When Fr2Au (No. 164) is calculated with r2SCAN+rVV10, the magnetic moment per atom is 0.00 Bohr magnetons per atom.
When MgBe3S4 (P3m1) is calculated with DFT-HSE06, the E_f is -1.18 eV atom⁻¹.
We ran a hydrogen-like model (on r2SCAN+rVV10's band mass) on a hydrogen interstitial in TlDy2InSe4 (No. 166) (remark: a hydrogen-like estimate; 4f levels left out) and found that its acceptor ionization energy is 0.01 eV and its distance of the deepest charge transition level from the closer band edge is 0.01 eV.
When Sr3Ga2As2S2 (No. 166) is calculated with DFT-HSE06, the calculated lowest direct bandgap is 0.93 eV and the calculated SOC-corrected band gap is 0.87 eV.
When SbB3Se6 (No. 2) is calculated with r2SCAN+rVV10, the density ρ is 3.85 g cm⁻³, the formation energy with respect to competing phases is 59 meV/atom and the E_coh is 3.94 eV atom⁻¹.
We ran DFT-r2SCAN on NiCuBi6 (Pmn21) and found that its E_f is 0.09 eV atom⁻¹.
When Pt3Sb (210) (No. 221) is calculated with DFT-r2SCAN (remark: perhaps lowered by a distortion), the specific surface energy is 0.59 J/m2.
When Ba3SrIn2Ta2O12 (No. 224) is calculated with DFT-r2SCAN, the magnetic moment per atom is 0.00 Bohr magnetons per atom.
When BaSrAsF (No. 2) is calculated with DFT-r2SCAN, the K0 is 31 GPa.
We ran DFT-r2SCAN on Lu3Mg2GaHf2O12 (No. 142) and found that its E_f is -3.40 eV atom⁻¹.
When PaFeRu2 (I4/mmm) is calculated with DFT-r2SCAN, the density ρ is 12.63 g cm⁻³, the formation energy with respect to competing phases is 156 meV/atom, the E_coh is 6.11 eV atom⁻¹ and the electronic DOS g(EF) is 0.56 per eV per atom.
We ran B3LYP on Sn11Ge12TeO48 (No. 65) and found that its cell volume per atom is 11.0 Å3/atom.
We ran DFT-HSE06 on Be4PoSe3 (P3m1) and found that its calculated lowest direct bandgap is 2.45 eV and its calculated SOC-corrected band gap is 0.94 eV.
We ran DFT-r2SCAN on rock-salt hafnium monocarbide (species: O2) and found that its energy liberated on incorporation of O2 is 9.23 eV per molecule and its gravimetric O2 uptake in the first step is 16.8 %.
We ran DFT-r2SCAN on silver metaborate (No. 9) and found that its E_f is -1.62 eV atom⁻¹.
We ran r2SCAN+rVV10 on Li5Ga2SbSe8 (211) (No. 111) and found that its specific surface energy is 0.52 J/m2.
We ran derived from HSE06, and from the study of self-trapping (r2SCAN+rVV10, with the carrier's self-interaction removed), with any spin-orbit correction on Sm2SiO4(SeO4) (No. 2) (remark: 4f levels left out) and found that its calculated energy gap, corrected for any spin-orbit coupling, minus the depth of the self-trapped hole (STH) state measured from the VBM is 2.51 eV.
We ran DFT-r2SCAN on Ag3CrF6 (01-12) (No. 167) and found that its ΔE_ads of undissociated H2 at the r²SCAN level is -0.24 eV.
When VW (No. 227) is calculated with DFT-PBEsol, the cell volume per atom is 14.3 Å3/atom.
We ran DFT-PBEsol on Na3Ga3(TeO6)(AsO4)2 (10-10) (No. 150) and found that its ionization potential (IP) is 7.09 eV.
We ran r2SCAN+U on normal spinel manganese gallium oxide (100) and found that its specific surface energy is 1.31 J/m2.
When Na3Li4Ag2As3 (No. 9) is calculated with r2SCAN+rVV10, the calculated band gap is 0.63 eV.
When ZrMnFe (001) (No. 74) is calculated with DFT-r2SCAN, the specific surface energy is 2.13 J/m2.
We ran r2SCAN+rVV10 on Li3In2AlTe6 (110) (No. 122) and found that its ionization potential (IP) is 5.89 eV.
We ran DFT-r2SCAN on AcRh2Ge2 (No. 139) (no spin) and found that its calculated band gap is 0.00 eV.
When the (10-1) surface of Li16Zn8Al16Se39 (P1) is calculated with r2SCAN+rVV10 (remark: perhaps lowered by a distortion), the specific surface energy is 0.71 J/m2.
We ran DFT-r2SCAN on Al3F11 (010) (No. 12) (remark: may be polar) and found that its specific surface energy is 1.03 J/m2.
We ran DFT-r2SCAN on MnGaO3 (011) (No. 2) and found that its specific surface energy is 1.25 J/m2.
When a neutral Ta vacancy in Ta33Ni7Si8 (I422) (Ta-rich) is calculated with DFT-r2SCAN, the formation enthalpy is 0.42 eV.
When Ca9ReO9 (No. 129) is calculated with DFT-r2SCAN, the E_f is -2.98 eV atom⁻¹.
When Zr6Pd16In7 (No. 225) is calculated with DFT-r2SCAN, the K0 is 138 GPa.
We ran DFT-r2SCAN on Al24SnGe4TcO48 (No. 3) and found that its cell volume per atom is 10.1 Å3/atom.